LaRuSn2 [Cmcm] by r2SCAN -> product of resistivity and electron mean free path along the least favourable axis 29.0 ×10⁻¹⁶ Ω m²
Dy2CuGe6 [Amm2] by r2SCAN -> product of resistivity and electron mean free path along the least favourable axis 36.8 ×10⁻¹⁶ Ω m²
Mg7Zn2In2 [C2/m] by r2SCAN -> product of resistivity and electron mean free path along the least favourable axis 15.8 ×10⁻¹⁶ Ω m²
BaLaGe [P4/nmm] by r2SCAN -> product of resistivity and electron mean free path along the least favourable axis 825 ×10⁻¹⁶ Ω m²
Sr6Ca7 [R-3m] by r2SCAN -> product of resistivity and electron mean free path along the least favourable axis 96.0 ×10⁻¹⁶ Ω m², spin polarization of the current 16 %
Ca3Ga2Si2 [Immm] by r2SCAN -> product of resistivity and electron mean free path along the least favourable axis 184 ×10⁻¹⁶ Ω m²
Sr2Pd4ZnGe3 [P-4m2] by r2SCAN -> product of resistivity and electron mean free path along the least favourable axis 24.0 ×10⁻¹⁶ Ω m²
RhPt3Ga [Cmcm] by r2SCAN -> product of resistivity and electron mean free path along the least favourable axis 46.8 ×10⁻¹⁶ Ω m²
Zr2MoRu [P4/mmm] by r2SCAN -> product of resistivity and electron mean free path along the least favourable axis 8.93 ×10⁻¹⁶ Ω m²
Mg2ZnGa3 [Fmmm] by r2SCAN -> product of resistivity and electron mean free path along the least favourable axis 13.6 ×10⁻¹⁶ Ω m²
Cu2AlSeS2 [Cc] by r2SCAN -> product of resistivity and electron mean free path along the least favourable axis 32.8 ×10⁻¹⁶ Ω m²
CePtCd [P-62m] by r2SCAN -> product of resistivity and electron mean free path along the least favourable axis 20.5 ×10⁻¹⁶ Ω m², spin polarization of the current -21 %